First-principles data

Compound & Space group & System & Method & Result \\
\hline
Al$_{3}$AsS$_{6}$(10$\bar{1}$0) surface & P6$_{3}$, no. 173 & - & r²SCAN & surface formation energy 0.45 J/m² \\
TaLuSr$_{2}$N$_{4}$ & P2/c, no. 13 & - & Meep, on r2SCAN with the gap of HSE06 & 193 nm extinction ratio as a wire-grid polarizer 41.3 dB; TM transmittance of the wire-grid polarizer at 193 nm 27 % \\
Hf$_{3}$C$_{2}$O & C2/m, no. 12 & - & r²SCAN & shear modulus 160 GPa; Young's modulus of elasticity 390 GPa \\
CuBeAuSiTe4 & I-4 & temperature: 300 & r2SCAN+rVV10 & phonon thermal conductivity κ$_{ph}$ in the direction where it is highest, from the Boltzmann equation with r2SCAN at room temperature 1.92 W/m-K; mean κ$_{lat}$ at room temperature with no phonon–isotope scattering (r2SCAN phonon BTE) 1.79 W/m-K; 4ph scattering rate Γ$_{4ph}$ normalised by the total rate for heat-carrying modes at room temperature (BTE with r2SCAN force constants) 21.2 %; phonon MFP at 50% of cumulative κ$_{L}$ at room temperature from the Boltzmann transport equation with r2SCAN 46.8 nm; κ$_{lat}$ along the a axis at room temperature from the phonon Boltzmann equation in r2SCAN 1.92 W/m-K; κ$_{L}$ along b at room temperature (r2SCAN, phonon BTE) 1.92 W/m-K \\
Au$_{3}$Mg$_{2}$LaCaTe$_{2}$ & P4/nmm, no. 129 & - & r²SCAN & formation energy from the elements -1.09 eV per atom \\
Au$_{2}$RaSiS$_{4}$ & I222, no. 23 & - & r²SCAN & ρ$_{calc}$ 6.30 g/cc; decomposition energy (negative if stable) 5 meV per atom; E$_{coh}$ 4.08 eV per atom \\
ZnGa2SnP4 & Pc & - & r2SCAN+rVV10 & κ$_{lat}$ along the a axis at room temperature from the phonon Boltzmann equation in r2SCAN 50.86 W/m-K; κ$_{L}$ along b at room temperature (r2SCAN, phonon BTE) 46.08 W/m-K; lattice thermal conductivity along the c axis at room temperature (BTE, r2SCAN) 46.67 W/m-K; phonon MFP at 50% of cumulative κ$_{L}$ at room temperature from the Boltzmann transport equation with r2SCAN 631.0 nm; mean κ$_{lat}$ at room temperature with no phonon–isotope scattering (r2SCAN phonon BTE) 53.58 W/m-K; 4ph scattering rate Γ$_{4ph}$ normalised by the total rate for heat-carrying modes at room temperature (BTE with r2SCAN force constants) 14.8 % \\
Be3CoS4 & P3m1 & - & HSE & calculated minimum direct band gap 2.41 eV \\
V2O5 & P21/c & - & r2SCANh & net magnetic moment μ 0.00 Bohr magnetons per atom \\
Fe$_{6}$Ti$_{6}$H & P4/mmm, no. 123 & - & r²SCAN & shear modulus 67 GPa; Young's modulus of elasticity 168 GPa \\
Zr8Tc & R-3 & spin-orbit: if heavy & r²SCAN & r2SCAN logarithmically averaged phonon energy ħω_log, with the spin-orbit coupling correction if any 6.4 meV; clean-limit London penetration depth (r2SCAN, with any spin-orbit correction) 101 nm; clean-limit coherence length 10 nm; r2SCAN Fermi-surface spread of the superconducting gap Δ$_{k}$, including any spin-orbit correction 21 %; λ⟨ω²⟩ (r2SCAN, with any SOC correction) 209 meV² \\
TlSbO$_{2}$ & Pbcm, no. 57 & - & r²SCAN & ρ$_{calc}$ 7.03 g/cc; decomposition energy (negative if stable) -27 meV per atom; E$_{coh}$ 3.78 eV per atom \\